{"compound": "hydrogenated amorphous silicon carbonitride (SiCN:H) with 39% H (modelled as Si36N22C28H54)", "system": "reaction Si-CH3 + H2 → Si-H + CH4 of one molecule with one Si-CH3 bond, at one 1.88 Å bond picked as typical, with the attacked Si bonded to 4 C, and the leaving C to 3 H and 1 Si at angles of 107°, 113° and 115° to the bond, with the molecule beside it, before it reacts", "method": "r2SCAN+rVV10", "remark": "the glass is a bond-switching model", "distance from the attacked Si to the leaving C [Å]": 1.88, "distance from the attacked Si to the molecule's attacking H [Å]": 5.13, "distance from the molecule's attacking H to the transferred H [Å]": 0.75, "distance from the leaving C to the transferred H [Å]": 3.98}
{"compound": "Si₄₂C₁₀O₆₄ model of amorphous silicon oxycarbide containing 9 at.% carbon and no hydrogen", "system": "reaction Si-C + NH3 → Si-NH2 + H-C of one molecule with one Si-C bond, at one 2.05 Å bond picked for a low transition state, with the attacked Si bonded to 2 O and 2 C, and the leaving C to 4 Si at angles of 100°, 101° and 113° to the bond, in the product", "method": "r2SCAN+rVV10", "remark": "the glass is a bond-switching model", "distance from the attacked Si to the leaving C [Å]": 3.40, "distance from the attacked Si to the molecule's N [Å]": 1.72, "distance from the molecule's N to the transferred H [Å]": 4.00, "distance from the leaving C to the transferred H [Å]": 1.10}
{"compound": "Si₄₀C₄₄H₆₀ model of a-SiC:H at 42 at% H", "system": "reaction Si-C + NH3 → Si-NH2 + H-C of one molecule with one Si-C bond, at one 1.91 Å bond picked as typical, with the attacked Si bonded to 4 C, and the leaving C to 1 H and 3 Si at angles of 107°, 111° and 115° to the bond, in the product", "method": "r2SCAN+rVV10", "remark": "the glass is a bond-switching model; other bonds change too", "distance from the attacked Si to the leaving C [Å]": 3.09, "distance from the attacked Si to the molecule's N [Å]": 1.85, "distance from the molecule's N to the transferred H [Å]": 2.06, "distance from the leaving C to the transferred H [Å]": 1.08}
{"compound": "low-k organosilicate glass (SiCOH) with a 2:3 CH3:Si ratio (Si₂₇C₁₈O₄₅H₅₄ supercell)", "system": "reaction Si-CH3 + NH3 → Si-NH2 + CH4 of one molecule with one Si-CH3 bond, at one 1.83 Å bond picked for a low product, with the attacked Si bonded to 3 O and 1 C, and the leaving C to 3 H and 1 Si at angles of 110°, 111° and 113° to the bond, with the molecule beside it, before it reacts", "method": "r2SCAN+rVV10", "remark": "the glass is a bond-switching model", "distance from the attacked Si to the leaving C [Å]": 1.83, "distance from the attacked Si to the molecule's N [Å]": 4.44, "distance from the molecule's N to the transferred H [Å]": 1.02, "distance from the leaving C to the transferred H [Å]": 4.75}